Calculated properties

carbon (Fd-3m), Si<sub>C</sub>-Mg<sub>C</sub> pair, charge -1, spin 1/2, about Cs symmetry, nucleus: C with 4 C at 1.52 to 1.55 Å, 4.33 Å from the atom with the most spin | HSE | smallest-magnitude principal value of the ¹³C hyperfine tensor: 17.0 MHz | principal ¹³C hyperfine coupling constant of intermediate magnitude: 17.2 MHz | principal ¹³C hyperfine coupling constant of largest magnitude: 20.6 MHz | part of the ¹³C hyperfine constant a<sub>iso</sub> due to core-electron spin polarization: -0.48 MHz